PET-OMat-S (machine-learned potential) predicts that tetragonal ordered Sc0.5In0.5N (I-42d, no. 122) has a single-crystal elastic constant C44 of 65.27 GPa, a Voigt-Reuss-Hill Poisson ratio ν_VRH of 0.339, a longitudinal sound velocity vl (polycrystalline) of 6.056 km s⁻¹, a S-wave velocity of the polycrystalline material of 2.992 km s⁻¹ and a Debye temperature from elastic constants of 402.2 K. SevenNet-l3i5 (machine-learned potential) predicts that TaMoC2 (P-6m2) has a single-crystal elastic constant C44 of 137.4 GPa, a Voigt-Reuss-Hill Poisson ratio ν_VRH of 0.268, a longitudinal sound velocity vl (polycrystalline) of 6.531 km s⁻¹, a S-wave velocity of the polycrystalline material of 3.679 km s⁻¹ and a Debye temperature from elastic constants of 548.2 K. DFT (PBEsol) predicts that rock-salt NbC (Fm-3m) has a single-crystal elastic constant C44 of 172.9 GPa, a Voigt-Reuss-Hill Poisson ratio ν_VRH of 0.227, a longitudinal sound velocity vl (polycrystalline) of 8.765 km s⁻¹, a S-wave velocity of the polycrystalline material of 5.209 km s⁻¹ and a Debye temperature from elastic constants of 772.3 K. Experimentally, it has a C44 of 150 GPa (rock salt, single crystal), a Poisson's ratio of 0.21 (fcc) and a Debye temperature of 761 K (calorimetric, per gram-atom of alloy, low-temperature heat capacity).